First-principles data

| Compound | Space group | Functional | Bulk resistivity times mean free path along the axis where the product is largest [×10⁻¹⁶ Ω m²] | Transport spin polarization [%] |
|---|---|---|---|---|
| rhombohedral Sc2Ni17 | R-3m, rhombohedral | DFT-r2SCAN | 14.2 | 49 |